DFT results

Formula; System; Functional; Remark; Relative contribution of the named vibration to the band [%]
clean Si(100)-p(2×2) with buckled dimers; "band of the rock of CH3 bonded to N (the highest in wavenumber of 3 such; 3 modes per cell) at the reacting site after the step HfCp(NMe2)3 → Hf(C5H5)(NMe2)2* + NMe2*, lateral cell size 1.2 nm²"; r²SCAN+rVV10; the product may have lower forms; 71
SiO2(101) (α-cristobalite, 4.9 single silanols/nm²); "band of the rock of CH3 bonded to N (mixed with the antisymmetric N-C stretch of CH3 bonded to N; the 3rd highest in wavenumber of 3 such; 2 modes per cell) at the reacting site after the step Hf-O-H* + Hf(NMe2)4 → Hf-O-Hf(NMe2)3* + HNMe2 (earlier: HfCl4 binds at O-H and loses Cl as HCl, then H2O replaces the grafted group's Cl with OH, releasing HCl (three times)), lateral cell size 1.6 nm²"; r²SCAN+rVV10; the product may have lower forms; 73